| crystal | functional | remark | reaction enthalpy at 298 K [kJ/mol] |
|---|---|---|---|
| gas-phase reaction Al(N(CH3)2)2F → Al(N(CH3)2)2 + F | r2SCAN-D4//PBE0-D3(BJ) | not checked against measurements | 648.2 |